compound & symmetry & system & theory & remark & result \\
\hline
polar o-Hf$_{0.5}$Zr$_{0.5}$O$_2$ (Pca2_1) with a cation sublattice that is 12.5% V and 3.12% vacant, the vacancies compensating the V & - & stress-free, one quasi-random Zr14Hf13V4O64 cell & HSE & the polar phase is strongly distorted; linear only in small fields & mean static permittivity (at fixed strain) 28.9; static permittivity along the long axis a (at fixed strain) 21.2; static permittivity along b (at fixed strain) 33.5; static permittivity along the polar axis c (at fixed strain) 32.2 \\
bare NiSi(010), in the setting Pnma, whose b is the shortest axis & - & Si atom (bonded to O and 3 C) of intact adsorbed SiMe3(OMe), coverage 0.89 per nm² & r2SCAN on r2SCAN+rVV10 geometries & the thin slab distorts; the surface is metastable, as it has a lower form & Bader charge of Si (ground state) 2.87 e \\
gas-phase dissociation SbMe2(iPr) → SbMe(iPr) + CH3 & - & - & ωB97M-V//ωB97X-D3(BJ) & not checked against measurements & bond dissociation energy at 0 K 2.54 eV \\
*CFO → *CF + *O over Cu(111) & - & - & harmonic transition-state theory on rev-vdW-DF2 & this method missed its lab check on barriers & log10 of the forward rate constant in s⁻¹ (200 °C) -10.2; log10 of the forward rate constant in s⁻¹ (300 °C) -6.3; log10 of the forward rate constant in s⁻¹ (400 °C) -3.6; log10 of the backward rate constant in s⁻¹ (300 °C, per site at unit coverages) 5.8 \\
substitutional Br impurity at a lattice site 3.0 Å beneath the (10$\bar{1}$0) surface of Ru & - & - & RPBE on rescaled rev-vdW-DF2 geometries & the same calculation in rev-vdW-DF2 missed its lab check on pure metals & substitution energy (Br taken from gaseous HBr minus ½ H2, Ru returned to solid Ru) 4.82 eV; segregation energy (from the like site 4.6 Å deep, negative if this site is favored) -0.02 eV \\
isolated neutral Al–I diatomic system & - & lowest electronic state found, relative to the separate atoms & scalar-relativistic CCSD(T) & not checked against measurements & interaction energy (2.2 Å apart) -3.115 eV \\
reaction NbCp(CO)4* + H* → Nb(CO)4* + CpH* on Si-terminated NbSi2(10-12) & - & - & optB88-vdW//rev-vdW-DF2 & the same calculation in rev-vdW-DF2 missed its lab check; the saddle is only one stage's, and another may be higher; the barrier may be far too high, as the path may not begin at the reactant's lowest pose; DFT didn't follow the whole path & activation barrier from the separately adsorbed reactants 1.82 eV \\
isolated neutral Si–Cs diatomic system & - & lowest electronic state found, relative to the separate atoms & scalar-relativistic Hartree-Fock & not checked against measurements & interaction energy (0.25 Å apart) 8101.6 eV; interaction energy (0.3 Å apart) 5408.4 eV; interaction energy (0.35 Å apart) 3711.4 eV; interaction energy (0.4 Å apart) 2609.6 eV; interaction energy (0.45 Å apart) 1896.4 eV; interaction energy (0.5 Å apart) 1423.1 eV \\
gas-phase dissociation Sn(O)Me2 → SnMe2 + O & - & - & r2SCAN-D4//ωB97X-D3(BJ) & not checked against measurements & bond dissociation energy at 0 K 3.80 eV \\
β-Si$_3$N$_4$(0001) (6.0 NH$_2$/nm², 6.0 NH/nm²) & - & N atom (in F4H2MoN; bonded to 2 H and Mo) of the adsorbed product of the step N-MoF5* + NH3 → N-MoF4(NH2)* + HF (earlier: MoF6 binds at N-H and loses F as HF), coverage 0.67 per nm² & HSE06 ΔSCF on r2SCAN+rVV10 geometries & not checked against measurements; the product may have lower forms; less sure, as electrons probably drifted into a level that the hole pulls down & core-level N 1s binding-energy shift (relative to N bonded to 3 H in gaseous NH3) -3.52 eV \\
amorphous InGaZnO$_4$ quenched at 270 K/ps & - & O atom (bonded to 3 In at 2.09 to 2.23 Å), defect-free, quenched sample 4 & HSE06 on r2SCAN geometries & such values missed their lab check; a learned potential made the glass & quadrupole coupling C_Q of ¹⁷O 3.92 MHz \\
bare W(110) & - & reaction HfCl4 → HfCl4* (between the inhibitors) at a full inhibitor layer of butyl(dimethylamino)dimethylsilane (bound by SiMe2(nBu)(NMe2) → SiC8H20N* + ½ H2; 2.0 per nm²), less one molecule per cell,, 1.48 nm² cell, gas at 10 Pa & transition-state theory on rev-vdW-DF2//r2SCAN+rVV10 & not checked against measurements; from a constrained structure, not a true saddle; the top may be a constrained point on the way into the layer; with estimated vibrations & Arrhenius activation energy of the reaction from the adsorbed state (250 °C) 0.18 eV; log10 of the rate constant of the reaction from the adsorbed state in s⁻¹ (250 °C) 10.4; log10 of the reverse rate constant in s⁻¹ (250 °C) -7.5; log10 of the reaction probability per collision (250 °C) -2.3 \\
free-standing 1T-PtSe$_2$ monolayer with Re at the Pt site & - & - & HSE & a charge is only barely stable; such values missed their lab check & transition level above valence band (0/-1) 1.92 eV; transition level below conduction band (0/-1) 0.06 eV; transition level relative to the vacuum level (0/-1) -4.21 eV \\
gas-phase dissociative ionization e⁻ + BMe3 → BMe2 + CH3⁺ + 2 e⁻ & - & - & ωB97M-V//ωB97X-D3(BJ) & not checked against measurements & thermochemical threshold energy at 0 K 14.22 eV \\
monoclinic ZrO$_2$($\bar{1}$11), hydroxylated (4.5 bridging OH per nm²) & - & reaction MoCp2H2 → MoH(C5H5)2* + H* (MoCp2H2 = bis(cyclopentadienyl)dihydridomolybdenum), 1.33 nm² cell, gas at 10 Pa & transition-state theory on HSE06-D3(BJ)//r2SCAN+rVV10 & r2SCAN+rVV10 missed its lab check on sticking probabilities; includes a rearrangement of the surface; with estimated vibrations & log10 of the rate constant of the reaction from the adsorbed state in s⁻¹ (250 °C) -10.5 \\
Co & P63/mmc & cleavage through a sheet of Ru on Co sites in the (0001) plane, 4.78 Ru per nm² or 1 per 4 primitive cells of the plane, neutral cell, cut between atomic planes 1.98 Å apart & RPBE on rescaled PBEsol geometries & not checked against measurements & change in the rigid work of separation per Ru atom (from the pure crystal's) -0.14 eV; peak traction (in rigid separation, estimated at PBEsol's peak opening) 28.4 GPa; relative change in the peak traction (from the pure crystal's, estimated at PBEsol's peak opening) -1.8 % \\
free-standing 2H-MoSe$_2$ monolayer with Ge at the Se site & - & - & HSE & such sites, shapes and spins missed their lab check & net spin moment (charge -1) 1 μB; distance from the Ge atom to its nearest neighbour, Mo (charge -1) 2.52 Å; Bader charge of the Ge atom (charge -1) 0.01 e; net spin moment (charge -2) 0.0 μB; distance from the Ge atom to its nearest neighbour, Mo (charge -2) 2.64 Å; Bader charge of the Ge atom (charge -2) -0.05 e \\
clean ($\bar{1}$11)-oriented monoclinic HfO$_2$ surface & - & N atom (in C2H6N; bonded to 2 C, and to Hf of the surface) of the adsorbed product of the step HfCp(NMe2)3 → Hf(C5H5)(NMe2)2* + NMe2*, coverage 0.76 per nm² & HSE06 ΔSCF on r2SCAN+rVV10 geometries & not checked against measurements; the product may have lower forms & core-level N 1s binding-energy shift (relative to N bonded to 2 C and Hf in gaseous HfCp(NMe2)3) -0.85 eV \\
gas-phase reaction GaH2(iPr) → GaH3 + propene & - & - & transition-state theory on CCSD(T)//PBE0-D3(BJ) & not checked against measurements & log10 of the high-pressure rate constant in s⁻¹ (200 °C) -2.2; log10 of the high-pressure rate constant in s⁻¹ (300 °C) 0.4; log10 of the high-pressure rate constant in s⁻¹ (400 °C) 2.3 \\
vertical stack of GaSe-type monolayer AlS (top) and polar monolayer α-In$_2$Se$_3$ (bottom) & - & 2×2 on √3×√3 cells, rotated by 30°, the polar layer strained to fit, the polar layer's dipole towards GaSe-type AlS, which lies on its fourfold side & rev-vdW-DF2 with spin-orbit coupling & not checked against measurements & conduction band offset (GaSe-type AlS's edge minus the polar layer's) 0.294 eV; conduction band edge of GaSe-type AlS relative to the vacuum below the polar layer -5.498 eV \\
N(CH$_3$)$_2$ loss from AlH$_2$(N(CH$_3$)$_2$)* to give AlH$_2$* + N(CH$_3$)$_2$* on Al$_3$Ta(110) (Al-terminated) & - & - & r2SCAN+rVV10//rev-vdW-DF2 & the same calculation in rev-vdW-DF2 missed its lab check & activation barrier from the adsorbed reactant 1.07 eV; energy of the transition state relative to the gas-phase reactant -1.67 eV \\
Ge–Si bond cleavage in GeH(GeH$_3$)(SiH$_3$)-SiH$_3$ (a cluster model of SiGe) by HF in aqueous solution & - & 3 further explicit waters, etchant at 1 mol/L, direct path with no adduct & r2SCAN-D4/SMD//B3LYP-D4 & this method missed its lab check & Gibbs energy of the reactant complex relative to the separated reactants (25 °C) 29.6 kJ/mol; Gibbs energy of the transition state relative to the separated reactants (Ge-F forms, Ge-Si breaks and 3 H transfers, 25 °C) 175.3 kJ/mol; Gibbs energy of the product complex relative to the separated reactants (25 °C) 43.6 kJ/mol \\
reaction Mo((CH3)3CN)2Cl2* + H* → Mo((CH3)3CN)2Cl* + HCl* on Mo(110) & - & - & optB88-vdW//rev-vdW-DF2 & the same calculation in rev-vdW-DF2 missed its lab check; probably too high; only an estimate, as no saddle converged & activation barrier from the separately adsorbed reactants 2.43 eV \\
metal-insulator-metal stack of monoclinic (010) HfO$_2$ with (001) TiN electrodes & - & H on O's site (1.8 Å into the monoclinic HfO2(010) from the electrode's outer plane; nearest its centre are H at 0.0 Å, Ti at 1.9 Å and Hf at 1.9 Å) in a stack & PBEsol on r2SCAN geometries & atoms' shifts narrowly missed their lab check; one small model of the interface; the stack has a lower, rebuilt form & initial-state Ti 2p binding-energy shift caused by the defect (one atom 1.9 Å from the defect's centre) -0.39 eV; initial-state Hf 4f binding-energy shift caused by the defect (one atom 1.9 Å from the defect's centre) 0.68 eV; initial-state Hf 4f binding-energy shift caused by the defect (one atom 2.0 Å from the defect's centre) 0.51 eV; initial-state O 1s binding-energy shift caused by the defect (one atom 2.3 Å from the defect's centre) 1.08 eV; initial-state O 1s binding-energy shift caused by the defect (one atom 2.5 Å from the defect's centre, the lower in value of 2 sorts there) 0.07 eV; initial-state O 1s binding-energy shift caused by the defect (one atom 2.5 Å from the defect's centre, the higher in value of 2 sorts there) 0.27 eV \\